{"compound": "indium(III) phosphide", "space_group": "#216", "system": "ordered alloy with Mg substituting for 1 of 8 In atoms, neutral In7MgP8 cell of symmetry F-43m, in tension along [111], other stresses relaxed", "method": "DFT-r2SCAN", "interatomic distance of the most elongated In-P neighbor pair at 0% strain in tension [Å]": 2.572, "interatomic distance of the most elongated In-P neighbor pair at 1% strain in tension [Å]": 2.581, "interatomic distance of the most elongated In-P neighbor pair at 2.5% strain in tension [Å]": 2.596, "interatomic distance of the most elongated In-P neighbor pair at 5% strain in tension [Å]": 2.630, "interatomic distance of the most elongated In-P neighbor pair at 7.5% strain in tension [Å]": 2.674, "interatomic distance of the most elongated In-P neighbor pair at 10% strain in tension [Å]": 2.730}